Calculated properties

r²SCAN gives MoZn2Al (space group P4/mmm) a formation energy of -0.12 eV atom⁻¹. r2SCAN+U predicts that Cl₂CoCu₃F₆ (space group C2/m) has a magnetic moment per atom of 0.00 μ_B/atom. r2SCAN+U predicts that UNp2O6 (space group Immm) has a mean Bader charge on uranium atoms of 2.65 e, a mean Bader charge on neptunium atoms of 2.56 e and a mean Bader charge on oxygen atoms of -1.29 e. r2SCAN+rVV10 shifted to the HSE06 gap gives Br₃OPu₂ (space group C2/m) a n(0) of 2.73, an optical dielectric constant of 7.46, a n at 589 nm of 1.86, a Δn (long-wavelength limit) of 0.804, an optical anisotropy Δn (589 nm) of 1.034 and a direct absorption onset at α = 1 μm⁻¹ of 0.94 eV. r²SCAN gives AuCa₂Ge₃Pt₄ (space group P4̄m2) a formation energy of -0.75 eV atom⁻¹. r²SCAN gives Ge₇Ni₂Y₃ (space group Cmmm) a number of 4p electrons per germanium atom in filled states of 2.8 and a centroid of the occupied Ge 4p PDOS (EF = 0) of -3.53 eV. r²SCAN gives AuBi₂Ni (space group P3̄m1) a N(EF) with SOC of 0.45 per eV per atom. r2SCAN+rVV10 predicts that C₄H₃N₂O₃PZn (space group P2₁/c) has a splitting of the top two valence bands of 0.00 eV. r²SCAN gives B₄O₁₁Sc₂Sr₂ (space group P1̄) a hole effective mass mh* at 15° from [100] of 2.4 mₑ, an effective mass of holes at 24° to the ac-plane normal of 4.7 mₑ and an effective hole mass along a direction tilted 7° from the normal to the a–b plane of 48 mₑ. r²SCAN predicts that NiRu2Ir6 (space group C2/m) has a real relative permittivity (n² − k²) at 633 nm of -27 and an ε2 at 633 nm of 40. r²SCAN gives AsSc₄Se₂Sn (space group P2/m) a CIELAB lightness L* of 68, a CIE a* of 1, a CIE b* of 1 and a C* value in CIELAB color space of 2. r²SCAN predicts that Cl₃O₇Pr₃Si₂ (space group P2₁) (remark: 4f levels left out) has a calculated change in the smallest direct energy gap per unit volumetric strain of -2.28 eV and a bulk modulus under hydrostatic loading of 91.0 GPa. r²SCAN gives AgLa₃Ru (space group Pnma) a D(EF) of 0.81 per eV per atom. r²SCAN predicts that Au2ZnSn (space group Pmmn) has a R(450 nm) of 71 %, a R(550 nm) of 66 %, a R(633 nm) of 61 % and a R(650 nm) of 62 %. r²SCAN predicts that F₆Li₂O₂PSb (space group P1) has a calculated energy gap of 5.14 eV. r2SCAN+rVV10 gives Ba2Sr3Sb3 (space group P63/mcm) a mean Bader atomic volume of barium of 29.0 Å³, a mean Bader atomic volume of strontium of 26.0 Å³ and a mean Bader atomic volume of antimony of 56.5 Å³. r²SCAN predicts that Ti2RhC (space group R-3m) has a mean Bader atomic volume of titanium of 8.9 Å³, a mean Bader atomic volume of rhodium of 20.6 Å³ and a mean Bader atomic volume of carbon of 12.2 Å³. r²SCAN gives Ba₃In₂Sn₄Zn₂ (space group P3̄m1) a number of 5p electrons per indium atom in filled states of 1.9, a centroid of the occupied In 5p PDOS (EF = 0) of -3.61 eV, a number of 5s electrons per tin atom in filled states of 1.6, a centroid of the occupied Sn 5s PDOS (EF = 0) of -7.25 eV, a number of 5p electrons per tin atom in filled states of 3.7 and a centroid of the occupied Sn 5p PDOS (EF = 0) of -2.02 eV. r²SCAN predicts that Ca₂GaPd₄Sn₃ (space group P4̄m2) has a mean Bader atomic volume of calcium of 14.9 Å³, a mean Bader atomic volume of palladium of 23.8 Å³, a mean Bader atomic volume of gallium of 18.3 Å³ and a mean Bader atomic volume of tin of 23.6 Å³. r2SCAN with spin–orbit coupling predicts that C₂H₇O₈PSr (space group P2₁/c) has a spin-orbit-induced spin splitting in the valence band of 0.00 meV, a spin-splitting coefficient αVB of 0.00 eV Å, a spin-orbit-induced spin splitting in the conduction band of 0.00 meV and a conduction band spin splitting parameter αc of 0.00 eV Å. r²SCAN predicts that AuHf₄Sb (space group C2/m) has a number of 5p electrons per antimony atom in filled states of 3.6 and a centroid of the occupied Sb 5p PDOS (EF = 0) of -3.93 eV. r2SCAN with spin–orbit coupling predicts that AsBa₆Bi₂Sb (space group P2₁/c) has a r²SCAN energy gap with spin-orbit interaction of 0.80 eV. r²SCAN gives Al₄Cu₁₅Zn (space group P4/mmm) a CIELAB lightness L* of 79, a CIE a* of 28, a CIE b* of 8 and a C* value in CIELAB color space of 29. r²SCAN predicts that AgNb₂Pt₉ (space group P4/mmm) has a principal EFG component Vzz at the Nb site of -0.05 ×10²¹ V/m², an EFG asymmetry (Nb) of 0.00, a Nb NQCC (absolute value) of 0.387 MHz, a highest Nb NQR frequency of 0.064 MHz, a principal EFG component Vzz at the Ag site of 3.78 ×10²¹ V/m² and an EFG asymmetry (Ag) of 0.00. r²SCAN gives La2MgIr3As4 (space group P-4m2) a principal EFG component Vzz at the La site of -1.67 ×10²¹ V/m², an EFG asymmetry (La) of 0.90, a La NQCC (absolute value) of 8.34 MHz, a highest La NQR frequency of 1.63 MHz and a principal EFG component Vzz at the Mg site of 0.00 ×10²¹ V/m². r²SCAN predicts that GePt₄Si₃ (space group Pm) has a N(EF) with SOC of 0.24 per eV per atom. r²SCAN gives O₆PuRhSr₂ (space group P2₁/c) an effective density of states for holes at room temperature of 9.8e+19 cm^-3, a valence-band separation Ev1 − Ev2 within the VBM spin channel of 0.00 eV and an absolute energy difference between the majority- and minority-spin VBMs of 0.20 eV. r2SCAN shifted to the HSE06 gap predicts that Ba₂Cm(BO₃)₂Cl (space group P2₁/m) has a direct absorption onset at α = 1 μm⁻¹ of 5.76 eV, a calculated excess of the optical onset over the energy gap of 0.63 eV, a direct absorption onset at α = 10 μm⁻¹ of 6.84 eV, an optical absorption coefficient for vertical transitions at a wavelength of 589 nm of 0.00 per μm and a limiting efficiency of a 0.5-micrometre-thick solar cell based on the direct absorption spectrum of 0.0 %. r2SCAN+rVV10 gives Cs₃N₃Tc (space group C2/m) an electron DOS mass mde of 0.83 mₑ, an effective density of states for electrons at room temperature of 1.9e+19 cm^-3, a CB1–CB2 separation of 0.04 eV, a hole eff. mass of 1.7 mₑ, a valence band DOS mass of 2.1 mₑ and an effective density of states for holes at room temperature of 7.5e+19 cm^-3. r2SCAN+rVV10 predicts that K₆OTe₂ (space group P3̄m1) has an O NQCC (absolute value) of 2.02 MHz, a highest O NQR frequency of 0.606 MHz, a principal EFG component Vzz at the Te site of -1.59 ×10²¹ V/m² and an EFG asymmetry (Te) of 0.00. r²SCAN predicts that CuGaSe₄Zn₂ (space group R3m) has an imaginary part of the interband dielectric function at 3 eV of 2.9 and an imaginary part of the interband dielectric function at 5 eV of 9.3. r²SCAN predicts that Rh₅Sc (space group Cmmm) has an imaginary part of the interband dielectric function at 0.5 eV of 125, an imaginary part of the interband dielectric function at 0.75 eV of 85, an imaginary part of the interband dielectric function at 1 eV of 70, an imaginary part of the interband dielectric function at 1.25 eV of 58, an imaginary part of the interband dielectric function at 1.5 eV of 46 and an imaginary part of the interband dielectric function at 2 eV of 31.